Computed values

* Hf6ZrCN6 (Cm, No. 8), P-for-N substitution (site 2 of 6), 1 out of 18: HSE03 density of electronic states g(E) within roughly 0.4 eV on either side of the Fermi level 0.249 states/eV per atom
* ScAu4 (C2/m, No. 12), neutral Au vacancy defect, 30-atom simulation cell: PBEsol (remark: doubtful: the average over energy may be far from the value at the Fermi level itself, and can even change the other way) density of electronic states g(E) within roughly 0.4 eV on either side of the Fermi level 0.316 states/eV per atom
* Zr3Co2Au (P4/mmm, No. 123), neutral Zr on the Co site, 24-atom simulation cell: N12 density of electronic states g(E) within roughly 0.4 eV on either side of the Fermi level 1.087 states/eV per atom, spin polarization near EF 0.14 %, total magnetic moment per cell 0.390 Bohr magnetons, largest on-site spin moment 0.152 Bohr magnetons
* KAuI4 (P21/c, No. 14), (001) facet, 13.5 Å thick layer: HISS conduction band minimum below the vacuum level 4.87 eV
* TiNbV (P4/nmm, No. 129): HSE12s calculated bandgap 0.00 eV
* Ir2Co (C2/m, No. 12): LDA density of electronic states g(E) within roughly 0.2 eV on either side of the Fermi level 1.289 states/eV per atom, spin polarization near EF -2.28 %, largest on-site spin moment 1.284 Bohr magnetons
* Ti2InGa (P4/mmm, No. 123), (110) facet, 8.1 Å thick layer: r2SCAN surface energy per unit area 1.47 J/m^2
* Sr2GeAs2 (P21/c, No. 14): PET-OMAD-S (machine-learned potential) bulk modulus 40 GPa
* KLiO (Cmce, No. 64), (001) facet, 9.6 Å thick layer: HSE06 ionization energy 4.84 eV
* TaWMo2 (Imm2, No. 44), (010) facet, 4.5 Å thick layer: r2SCAN E_vac − EF 4.53 eV
* Ca2Mg3Ir (P63/mmc, No. 194), La-for-Ca substitution, 1 out of 12: r²SCAN+D3(BJ)-ATM+SOC density of electronic states g(E) within roughly 0.4 eV on either side of the Fermi level 0.581 states/eV per atom
* Y4Ga3Al (Pmm2, No. 25), neutral Al interstitial, vs. pure elements, 32 atoms/cell: PBEsol (remark: doubtful: a label or description may not fit the structure that was computed) ΔEf 0.67 eV
* In3Ga4AlSb8 (Pm), neutral Ga-on-In antisite (site 2 of 3), 32-atom cell, from the pure elements: r2SCAN ΔEf -0.01 eV
* SrTa4O11 (P6322, No. 182), Mo-for-Ta substitution (site 2 of 2), 1 out of 8: r2SCAN substitution energy E_sub 3.98 eV
* Zr3In2Al (P4/mmm), neutral Al-on-Zr antisite (next to 8 In and 4 Zr), 24-atom cell: r2SCAN average nearest-neighbor outward relaxation at the defect site -0.007 Å, maximum host-atom displacement Δr_max 0.038 Å
* Rb2K2HgP2 (R-3m, No. 166), As-for-P substitution, 1 out of 8: PBEsol substitution energy E_sub -0.17 eV
* SrMg6La5, (001) film, t_film ≈ 8 Å, surface ∥ parent {110}_cubic, outermost La → Nd: r2SCAN magnetic moment per atom 1.63 μB/atom
* SnSi5C6 (C222), B substituting for C (next to 4 Si), 1 in 12: PBEsol+D3(BJ) (remark: doubtful: it includes the strain energy of another functional's geometry) substitution energy E_sub 1.93 eV
* TaW2Mo (Immm, No. 71), (010) facet, 8.9 Å thick layer: HSE06 (remark: doubtful: it includes the strain energy of another functional's geometry) surface energy per unit area 3.46 J/m^2
* Bi12As4SbS23 (Cm, No. 8): LDA (remark: doubtful) largest on-site spin moment 0.009 Bohr magnetons
* Pt4PdS8 (R-3m, No. 166), neutral Pt vacancy defect (site 2 of 2), 26-atom simulation cell: r2SCAN average nearest-neighbor outward relaxation at the defect site 0.165 Å, maximum host-atom displacement Δr_max 1.917 Å
* B-V2O5 (C2/c, No. 15), N-for-O substitution (site 1 of 3), 3.33% N substitution: HSE06 lattice parameter a 11.85 Å, lattice parameter b 4.664 Å, c lattice constant 5.382 Å, ⟨d⟩ from the doped site to its 2 NNs 1.854 Å, change in cell volume per atom 0.984 %
* D03 Mn3Si, Fe-for-Si substitution, 1 out of 8: r²SCAN+rVV10 (remark: doubtful: the cells may be in different spin or electronic states, so their differences needn't come from the stated change) density of electronic states g(E) within roughly 0.4 eV on either side of the Fermi level 0.651 states/eV per atom, spin polarization near EF 36.23 %, total magnetic moment per cell 54.21 Bohr magnetons, largest on-site spin moment 3.069 Bohr magnetons
* trigonal Se, Mg on a lattice site, 1.85% Mg substitution: LC-ωPBE calculated largest gap near EF 6.017 eV, calculated energy gap between occupied and unoccupied states 6.017 eV [measured: undoped Se (P3121): band gap = 1.8 eV (298 K)]
* ScCr2Te4 (C2/m, No. 12): TASK calculated bandgap 0.00 eV
* IrPdZnSn (I-4m2, No. 119): MS0 (remark: doubtful: it includes the strain energy of another functional's geometry) formation energy from the elements -0.32 eV atom⁻¹
* β1-Cu3Al, Sb-for-Al substitution, 1 out of 8: MACE-MPA-0 (machine-learned potential) substitution energy E_sub 1.43 eV
* HfGeO4 (P-421m, No. 113), (100) facet, 11.6 Å thick layer: LDA conduction band minimum below the vacuum level 4.75 eV
* Y5Ru4Ga (P4/mmm, No. 123), (101) facet, 13.3 Å thick layer: LDA (remark: doubtful: it includes the strain energy of another functional's geometry) surface energy per unit area 1.93 J/m^2
* Ta2Ru3IrAl2 (P4mm), (110) surface, 6.5 Å film: r2SCAN calculated bandgap 0.00 eV
* Y2HfN3 (I4/mmm, No. 139), neutral N vacancy defect (next to 4 Hf and 2 Y), 30-atom simulation cell: MS-PBEl density of electronic states g(E) within roughly 0.4 eV on either side of the Fermi level 0.207 states/eV per atom
* Ta3Ru4Al (P4/mmm, No. 123), (110) facet, 4.3 Å thick layer: HSE06 (remark: doubtful: it includes the strain energy of another functional's geometry) surface energy per unit area 2.50 J/m^2